{"formula": "transition state for diffusion of O into the Si-terminated tetragonal WSi2(112) surface", "case": "1.2 × 10¹⁴ O atoms/cm², between the preferred adsorption site and the preferred site up to 2.15 Å below the surface", "xc": "rev-vdW-DF2", "lower transverse-mode frequency of oxygen in the rigid-lattice approximation [cm⁻¹]": 293, "larger of the two oxygen normal-mode frequencies transverse to the reaction path with the host immobilized [cm⁻¹]": 504}
{"formula": "an N vacancy near the interface of SiO2 on Si3N4", "case": "3.1 Å into the amorphous Si3N4 from interface 1, at a site bonded to 3 Si", "xc": "TASK", "remark": "one site in one model; the glass itself may hold the carrier; not converged with the cell's size; the same calculation in HSE06 missed its lab check", "-3/-4 CTL referenced to the VBM of amorphous Si₃N₄ [eV]": 3.86}